First-principles data

MACE-MPA-0 (machine-learned potential) run on GePd₆Si₂ (P6̄2m, no. 189), +2% biaxial strain in the (0001) plane finished: energy relative to the unstrained cell = 3.284 meV/atom, mean in-plane stress, positive in tension = 1.631 GPa
CHGNet 0.3.0 (machine-learned potential) run on CrN (chromium(III) nitride) (P6̄m2, no. 187), +3.38% shear strain between [1-100] and [11-20] finished: energy relative to the unstrained cell = 2.063 meV/atom, shear stress = 2.636 GPa
PBEsol run on AsGa₆P₂Sb₃ (P3m1, no. 156), +4.5% shear strain between [0001] and [11-20] finished: energy relative to the unstrained cell = 5.055 meV/atom, shear stress = 1.460 GPa
MEAM (force field) run on Co₂Pd (P3̄m1, no. 164), +1.5% uniaxial strain along [0001], other dimensions held finished: energy relative to the unstrained cell = 3.589 meV/atom, uniaxial stress, positive in tension = 6.040 GPa
MACE-MPA-0 (machine-learned potential) run on As₂MnNb (P3̄m1, no. 164), -2% biaxial strain in the (0001) plane finished: energy relative to the unstrained cell = 3.274 meV/atom, mean in-plane stress, positive in tension = -1.686 GPa
rigid-ion Morse (force field) run on Ba₂O₉SrTi₃ (Cmmm, no. 65), +1.6% uniaxial strain along [100] finished: energy relative to the unstrained cell = 2.294 meV/atom, uniaxial stress, positive in tension = 3.617 GPa
PET-OMat-S (machine-learned potential) run on MoRu₃ (P6̄m2, no. 187), +3% uniaxial strain along [11-20] finished: energy relative to the unstrained cell = 11.50 meV/atom, uniaxial stress, positive in tension = 8.394 GPa
PBEsol run on Mg5ZnO6 (C2/m), -1.2% biaxial strain in the (001) plane finished: energy relative to the unstrained cell = 2.998 meV/atom, mean in-plane stress, positive in tension = -4.226 GPa
PBE+D3(BJ) run on GeO₈SiSn₂ (Cmm2, no. 35), -3% uniaxial strain along [001] finished: energy relative to the unstrained cell = 11.69 meV/atom, uniaxial stress, positive in tension = -12.04 GPa
LDA run on Si3Ge2Sn (Imm2), -1.6% uniaxial strain along [100] finished: energy relative to the unstrained cell = 2.569 meV/atom, uniaxial stress, positive in tension = -2.316 GPa
r²SCAN run on As₄Ge₃ (I4̄3d, no. 220), +1.6% biaxial strain in the (001) plane finished: energy relative to the unstrained cell = 1.752 meV/atom, mean in-plane stress, positive in tension = 0.837 GPa
PBEsol run on Zr3TiPt4Si4 (Pm), +2% biaxial strain in the (001) plane, other dimensions held finished: energy relative to the unstrained cell = 16.81 meV/atom, mean in-plane stress, positive in tension = 8.171 GPa
MACE-MPA-0 (machine-learned potential) run on In5PAs2Sb2 (R3m), +2% biaxial strain in the (0001) plane, other dimensions held finished: energy relative to the unstrained cell = 8.480 meV/atom, mean in-plane stress, positive in tension = 2.071 GPa
MEAM (force field) run on Fe2Co3Ni3 (P4mm), -0.75% uniaxial strain along [110] finished: energy relative to the unstrained cell = 0.529 meV/atom, uniaxial stress, positive in tension = -2.037 GPa
PBEsol run on CaGa₂S₄ (calcium gallium sulfide) (Cccm, no. 66), +0.75% uniaxial strain along [100] finished: energy relative to the unstrained cell = 0.425 meV/atom, uniaxial stress, positive in tension = 0.929 GPa
rev-vdW-DF2 run on Hf4SSe7 (P3m1), +1% biaxial strain in the (0001) plane finished: energy relative to the unstrained cell = 1.990 meV/atom, mean in-plane stress, positive in tension = 1.357 GPa
PET-OMat-S (machine-learned potential) run on TaWCo6 (P-6m2), +1.5% biaxial strain in the (11-20) plane finished: energy relative to the unstrained cell = 7.219 meV/atom, mean in-plane stress, positive in tension = 6.409 GPa
LAK run on ordered Sc₀.₅In₀.₅N (P4/mmm, no. 123), +0.5% uniaxial strain along [110] finished: energy relative to the unstrained cell = 0.080 meV/atom, uniaxial stress, positive in tension = 1.062 GPa
rev-vdW-DF2 run on Bi₂GeSnTe₅ (R3m, no. 160), +3% shear strain between [1-100] and [0001] finished: energy relative to the unstrained cell = 0.599 meV/atom, shear stress = 0.108 GPa
EAM (force field) run on TiMoCo4 (F-43m), +1.5% uniaxial strain along [111], other dimensions held finished: energy relative to the unstrained cell = 2.474 meV/atom, uniaxial stress, positive in tension = 3.920 GPa
Stillinger-Weber (force field) run on CdHgS₄Zn₂ (P3m1, no. 156), +1% biaxial strain in the (10-10) plane finished: energy relative to the unstrained cell = 1.861 meV/atom, mean in-plane stress, positive in tension = 1.316 GPa
LDA run on ZrCl₄ (zirconium chloride) (P2/c, no. 13), +2.4% uniaxial strain along [100], other dimensions held finished: energy relative to the unstrained cell = 1.127 meV/atom, uniaxial stress, positive in tension = 0.556 GPa
MACE-MPA-0 (machine-learned potential) run on Co₂NiSi₆ (Immm, no. 71), +1% uniaxial strain along [001] finished: energy relative to the unstrained cell = 0.805 meV/atom, uniaxial stress, positive in tension = 1.979 GPa
PET-OMat-S (machine-learned potential) run on ordered Zr₀.₂₅Ti₀.₇₅Si (Cmc2₁, no. 36), -3% biaxial strain in the (100) plane finished: energy relative to the unstrained cell = 24.70 meV/atom, mean in-plane stress, positive in tension = -8.582 GPa